Simulation summary

According to r²SCAN, Y₂ScAg₃ [P4/mmm] has a phonon resistivity ρph perpendicular to c at T = 300 K of 20.36 uOhm cm, a c-axis resistivity due to electron-phonon scattering at 300 K of 22.90 uOhm cm, a total EPC strength λ of 0.357 and an average distance an electron travels between collisions at 300 K of 6.263 nm.
According to r²SCAN, B₃NP₂ [Imm2] (-1.5% uniaxial strain along [010]) has a mean atomic volume of 10 Å^3/atom.
At the r²SCAN level, Hg₅ZnSe₂Te₄ [P3m1] (remark: without LO-TO splitting) shows a highest-frequency Γ mode without LO–TO splitting of 181 cm-1.
In experiments on unstrained AlN (hexagonal, P63mc), the band gap is 6.28 eV (0 K). At the HSE06 level, wurtzite AlN (+3% shear strain between [1-100] and [11-20]) shows a calculated minimum direct band gap of 5.614 eV.
According to HISS, SnSi₆C [Pm] (-1.5% biaxial strain in the (100) plane) has a mean atomic volume of 18 Å^3/atom.
According to MS0, BaLu₂O₄ [Fd3̄m] has a mean atomic volume of 17 Å^3/atom.
At the r2SCAN-L level, Hf₄SbC₂As [P6̄m2] shows a mean atomic volume of 17 Å^3/atom.
At the OFR2 level, rock-salt MgSe [Fm3̄m] (-3% uniaxial strain along [111]) shows a mean atomic volume of 20 Å^3/atom.